We ran HSE06+D3 on Ba3ThSe7 in Imm2 and found that its calculated smallest valence-to-conduction band separation at the same k-point is 1.71 eV.

When Cs3Nb2AsSe11 in Cc (on the r2SCAN+rVV10 structure) is calculated with HSE06 with spin-orbit coupling, the calculated smallest valence-to-conduction band separation at the same k-point is 2.03 eV.